Calculated properties

| compound | case | theory | remark | result |
|---|---|---|---|---|
| gallium zinc oxide (amorphous, 5 Ga per 1 Zn) | Ga atom (bonded to 4 O; 3.52 Å from the defect) at an O vacancy holding one H (charge +1; as H on metal; the missing O was bonded to 2 Ga and 1 Zn; nearest metals Ga at 2.0 Å, Ga at 2.0 Å, Zn at 2.6 Å, Ga at 3.1 Å and Ga at 3.3 Å) | r²SCAN | not checked against measurements; a learned potential made the glass; without the cell's charged background, about 0.2 eV higher per unit of positive charge; with the core hole its sign may differ | initial-state Ga 1s core-level binding energy shift relative to the Ga average in the defect-free film 0.13 eV; defect-induced initial-state shift in the Ga 1s binding energy of the same atom 0.26 eV |
| surface-hydroxylated m-HfO2(-111) (2.3 OH_t and 2.3 OH_br per nm²) | surface O atom (bonded to 3 Hf, and to Hf of the adsorbate; 1.3 Å below the adsorbate-free surface's top heavy atom) beside the adsorbed product of the step O-Hf(OtBu)3* + H2O → O-Hf(OH)(OtBu)2* + tBuOH (earlier: Hf(OtBu)4 binds at O-H and loses OtBu as tBuOH), θ = 0.76 nm⁻² | r2SCAN ΔSCF on r2SCAN+rVV10 geometries | its lab check passed, but had no case like this; the product may have lower forms | O 1s core ionization energy (relative to the vacuum level of the surface with no adsorbate, calibrated using one experimental peak) 535.32 eV; O 1s core-level shift with respect to the substrate line 0.12 eV; O 1s initial-state shift vs. the substrate line 0.02 eV; final-state (screening) contribution to the O 1s binding energy shift from the substrate line 0.10 eV |